First-principles data

crystal & space group & case & observed & theory & remark & result \\
\hline
TiPt2S3Se3 & P3m1 & on the lattice of HfPt2S3Se3 & - & r2SCAN+D3(BJ) & - & K$_{0}$ 36 GPa \\
InAlSbAs & P3m1 & - & - & optB88-vdW & - & theoretical band gap E$_{g}$ 0.00 eV \\
Mg$_{7}$Zn & P$\bar{6}$m2, hexagonal & +0.5% [1$\bar{1}$00] uniaxial strain & - & GGA-PBEsol & - & mean atomic volume 21.1 Å³/atom \\
Co$_{3}$PtCu$_{3}$ & R3m, rhombohedral & - & - & SevenNet-l3i5 (machine-learned potential) & - & K$_{0}$ 210 GPa \\
CsAlSe$_{2}$ & C2/c, monoclinic & lattice fixed to that of CsGaSe$_{2}$ & - & HSE06 hybrid DFT & - & theoretical minimum direct band gap 3.763 eV; hole effective mass (harmonic mean over directions) 1.478 m_e \\
Nb$_{5}$Ni & Cmmm, orthorhombic & +1% [001] uniaxial strain & - & r2SCAN meta-GGA & - & a-axis lattice constant 4.556 Å; unit cell dimension b 13.26 Å; lattice constant c 3.332 Å; ρ 8.632 g/cc; average nearest-neighbor distance ⟨d$_{NN}$⟩ 2.724 Å; shortest center-to-vertex distance in the Nb coordination polyhedron 2.723 Å \\
Ti2Si & Cmcm & - & - & GGA-PBEsol & - & E$_{f}$ -0.60 eV per atom \\
Pb$_{2}$Hg$_{2}$ZnSe$_{5}$ & I$\bar{4}$m2, tetragonal & lattice fixed to that of Cd$_{2}$Hg$_{2}$ZnSe$_{5}$ & - & GGA-PBEsol & doubtful & m$_{e}$* 0.43 m_e \\
W$_{2}$Nb$_{2}$CN & P3m1, trigonal & - & - & MACE-MPA-0 (machine-learned potential) & - & G$_{VRH}$ 92.47 GPa; polycrystalline Young's modulus (Hill) 250.2 GPa; C$_{11}$ 454.3 GPa; C$_{12}$ 183.9 GPa; C$_{13}$ 210.7 GPa; C$_{33}$ 428.3 GPa \\
MgHg$_{2}$ZnTe$_{4}$ & P$\bar{4}$m2, tetragonal & -1% [001] uniaxial strain & - & HSE06 hybrid DFT & - & theoretical band gap E$_{g}$ 1.15 eV \\
CH4N2Te & P21/c & - & - & rVV10 & - & G$_{VRH}$ 3.25 GPa; polycrystalline Young's modulus (Hill) 9.01 GPa; Poisson's ratio (Voigt–Reuss–Hill average) 0.384 \\
C$_{2}$H$_{6}$Mg & P2$_{1}$/c, monoclinic & - & - & r2SCAN+D3(BJ) & - & ρ 1.212 g/cc; average nearest-neighbor distance ⟨d$_{NN}$⟩ 1.211 Å; a-axis lattice constant 3.826 Å; unit cell dimension b 6.241 Å; lattice constant c 7.251 Å; angle between the a and c axes of the conventional cell 120.6 degrees \\
Ge4Si7C & P3m1 & -1.5% biaxial strain in the (0001) plane & - & r2SCAN meta-GGA & - & out-of-plane strain normal to (0001) 0.576 % \\
ZnRhF6 & P-3 & - & - & SevenNet-0 (machine-learned potential) & - & E$_{f}$ -1.65 eV per atom \\
BaNaBiS3 & P21/m & - & - & GGA-PBEsol & - & hole effective mass (harmonic mean over directions) 0.922 m_e \\
NbWS2Se2 & P-3m1 & - & - & HSE06+D3(BJ) & - & E$_{f}$ -0.95 eV per atom \\
GaB$_{5}$P$_{6}$ & P3m1, trigonal & - & - & DFT-LDA & - & near-Fermi-level density of states (DOS, window half-width ≈ 0.4 eV) 0.094 states/eV per atom \\
Co$_{6}$SiGe$_{3}$ & Cm, monoclinic & -1.2% [001] uniaxial strain & - & GGA-PBEsol & - & mean atomic volume 12.1 Å³/atom \\
coesite (silica) & C2/c, monoclinic & - & SiO2 (quartz, P3121): band gap = 9.0 eV (approximate) & BEEF-vdW & - & theoretical band gap E$_{g}$ 6.07 eV \\
HZO (HfZrO$_{4}$) & P$\bar{4}$m2, tetragonal & +2.4% isotropic strain within the (001) plane & - & GGA-PBEsol & doubtful & wavenumber of the lowest-lying optical phonon at the Brillouin zone centre (negative if imaginary) -35.39 cm-1 \\
Mg$_{7}$Bi$_{2}$ & P$\bar{3}$1m, trigonal & lattice fixed to that of In$_{7}$Bi$_{2}$ & - & HSE06 hybrid DFT & - & theoretical band gap E$_{g}$ 0.00 eV \\
Y2CuAgSe4 & Pm & +2.4% biaxial strain in the (001) plane, other dimensions held & - & r2SCAN meta-GGA & - & hole effective mass (harmonic mean over directions) 0.596 m_e; strain energy 11.65 meV atom⁻¹; average in-plane stress (tensile positive) 3.056 GPa \\
Cs$_{2}$Li$_{2}$NiPdSe$_{4}$ & Pmm2, orthorhombic & - & - & GGA-PBEsol & - & mean atomic volume 28.3 Å³/atom \\
Nd$_{2}$FeCoO$_{6}$ & P4/mmm, tetragonal & - & - & revTPSS & doubtful: the cells may be in different spin or electronic states, so their differences needn't come from the stated change & near-Fermi-level density of states (DOS, window half-width ≈ 0.2 eV) 1.254 states/eV per atom; spin polarisation of the electronic states near the Fermi level 65.38 %; largest atomic spin magnetic moment 2.942 Bohr magnetons \\
Ga3Al2N4Sb & Cm & +2% biaxial strain in the (001) plane & - & SG4 & - & theoretical band gap E$_{g}$ 0.00 eV \\
PtAg$_{3}$ & P6$_{3}$/mmc, hexagonal & starting from the Cmcm structure & - & PET-OMAD-S (machine-learned potential) & - & G$_{VRH}$ 23.47 GPa; polycrystalline Young's modulus (Hill) 66.29 GPa; energy per atom referenced to the I4/mmm structure 166.2 meV atom⁻¹; Poisson's ratio (Voigt–Reuss–Hill average) 0.412; aggregate compressional wave velocity V$_{P}$ 3.597 km/s; aggregate shear-wave velocity V$_{S}$ 1.391 km/s \\
Bi3InTe6 & R3m & - & - & r2SCAN+D3(BJ) & - & a-axis lattice constant 4.358 Å; lattice constant c 61.98 Å; ρ 7.365 g/cc; average nearest-neighbor distance ⟨d$_{NN}$⟩ 3.052 Å \\
B$_{2}$SbAs & Cm, monoclinic & ordered, space group Cm, 56% unlike pairs & - & PET-MAD-S 1.6 (machine-learned potential) & - & total energy minus that of the Cm configuration in which 44% of pairs are unlike -8.329 meV atom⁻¹ \\
strontium hafnium sulfide (SrHfS$_{3}$) & R$\bar{3}$, rhombohedral & - & - & revTPSS & - & E$_{f}$ -1.84 eV per atom \\
Ga$_{4}$NAs$_{3}$ & Cm, monoclinic & strained +1.5% in shear between [010] and [100] & - & DFT-LDA & - & theoretical band gap E$_{g}$ 0.00 eV \\
MgZnSSe & P2/m, monoclinic & - & - & PET-OMat-S (machine-learned potential) & - & mean atomic volume 18.8 Å³/atom \\
HfCo$_{6}$Sn & P4/mmm, tetragonal & - & - & PET-OMat-S (machine-learned potential) & - & K$_{0}$ 149 GPa \\